We ran r2SCAN on LaNiAs2 in Cmcm and found that its R(450 nm) is 45 %, its R(550 nm) is 49 %, its R(633 nm) is 51 % and its R(650 nm) is 51 %.
When CaSc2Te4 in Imma, #74 is calculated with r²SCAN+rVV10, the formation energy is -1.55 eV per atom.
We ran r²SCAN+rVV10 on YScSe3 in C2, #5 and found that its avg. Bader vol. (Y) is 14.8 Å³, its avg. Bader vol. (Sc) is 10.9 Å³ and its avg. Bader vol. (Se) is 34.6 Å³.
We ran r2SCAN on Ba9In4H in I4/m and found that its avg. Bader vol. (Ba) is 36.3 Å³, its avg. Bader vol. (In) is 61.7 Å³ and its avg. Bader vol. (H) is 15.6 Å³.
When Zr3Ga in I4/mmm, #139 is calculated with r2SCAN, the dNN(Zr–Ga) is 3.00 Å and the Zr–Zr nearest-neighbor distance is 3.00 Å.
We ran r²SCAN shifted to the HSE06 gap on Sr2InAlO5 in Cmc21 and found that its direct absorption onset at α = 1 μm⁻¹ is 4.51 eV, its computed absorption onset relative to the band gap is 0.08 eV, its direct absorption onset at α = 10 μm⁻¹ is 5.50 eV, its direct optical absorption coefficient α at λ = 589 nm is 0.00 per μm and its ideal solar cell efficiency for a 0.5 μm thick absorber with direct absorption only is 0.0 %.
When Sc5Pd2Pt5 in C2/m, #12 is calculated with r2SCAN, the wavelength at the reflectance minimum is 410 nm and the R at the reflectance dip is 34 %.
We ran r2SCAN on La5IrSi2 in Pnma, #62 and found that its Vzz at the Si nucleus is 1.24 ×10²¹ V/m² and its asymmetry parameter of the electric field gradient at Si is 0.94.
When RbSnF5 in C2/c is calculated with r2SCAN, the average volume per atom is 21.0 Å^3/atom.
When LiScVF6 in P42nm, #102 is calculated with r²SCAN+U, the energy above the hull (EAH) is 10 meV/atom and the density ρ is 3.36 g/cm3.
We ran r2SCAN on La3ZrN4 in Cmmm, #65 and found that its plasma energy is 4.08 eV, its rms band velocity at the Fermi level is 7.45 ×10⁵ m/s, its figure of merit ρ0λ is 22.1 ×10⁻¹⁶ Ω m², its smallest intraband plasma frequency is 3.84 eV, its maximum plasma energy ħω_p is 4.21 eV and its ρλ product along the best axis is 21.3 ×10⁻¹⁶ Ω m².
We ran r²SCAN+rVV10 on CsBiMgSe3 in P21/m and found that its me* along b is 0.18 m_e, its electron effective mass at 6° from the normal to the bc plane is 0.92 m_e and its electron effective mass in a direction tilted 6 degrees from the c axis is 3.3 m_e.